Simulation summary

r2SCAN+rVV10 predicts that Co2 Sc2 Se5 in R-3m has a largest atom-resolved magnetic moment of 2.15 Bohr magnetons, a magnetisation μ0M of 0.00 T, a Fermi-level spin polarization magnitude of 0.00 % and an E(lowest non-FM order) − E(FM) of -131 meV per magnetic atom.

r2SCAN+U gives MnFe6In3GaTiO18 in P312 a D_calc of 5.57 g/cm³ and a decomposition energy (negative if stable) of 70 meV atom⁻¹.

r2SCAN+U predicts that SrLa2CoO6 in P21/c has a cell volume per atom of 13.8 A^3/atom.

r2SCAN+DMFT at 600 K with a fixed double counting, paramagnetic predicts that Co4Rh5Pt in C2221 has a DMFT gap in the paramagnetic phase of 0.0 eV, a largest equal-time local moment along one axis in DMFT of 1.66 Bohr magnetons and a largest long-lived local moment along one axis in paramagnetic DMFT of 0.90 Bohr magnetons.

r2SCAN predicts that Ba3 Ge12 Ir12 K2 Na2 Sr1 in P4mm has a B0 of 52 GPa.

r2SCAN gives La2CoTiAsN3 in P4/nmm a B0 of 126 GPa.

r2SCAN+rVV10 predicts that Hg1 Mg1 Se2(010) surface in Pmn21 has a γ_surf of 0.32 J m⁻².

r2SCAN+rVV10 predicts that Zr2SnO5 in P4/mmm has a D_calc of 4.82 g/cm³, a decomposition energy (negative if stable) of 337 meV atom⁻¹ and a cohesive energy (E_coh) of 6.59 eV atom⁻¹.

HSE06 gives Ag2 Al1 Ga1 S4 in I-4 a computed smallest direct band-gap energy Eg,dir of 2.71 eV.

HSE06 predicts that C2 Ca1 in P42/mnm has a computed smallest direct band-gap energy Eg,dir of 3.57 eV.

r2SCAN predicts that the (112) surface of HfMnP in Pnma has a workfunction of 4.01 eV.

r2SCAN predicts that Al2 Fe1 Mn1 in I4/mmm has a G of 70 GPa and an elastic modulus (E) of 175 GPa.

HSE06 gives As2 Rb6 S4 Se3 Te1 in P21/m a computed Eg of 2.65 eV.

the RPA on the spins' coupling (on r2SCAN+U's orbitals) predicts that Ag1 Al1 Mn2 Te4 in P-4m2 has a RPA energy difference ΔE = E(AFM) − E(FM) of -275 meV per magnetic atom.

r2SCAN predicts that Nb3Mo2C in P21/m (no spin) has a D_calc of 8.70 g/cm³, a cohesive energy (E_coh) of 6.60 eV atom⁻¹ and a DOS(EF) of 0.571 per eV per atom.

r2SCAN gives Ir1 O5 Sr2 in Pna21 a G of 51 GPa and an elastic modulus (E) of 132 GPa.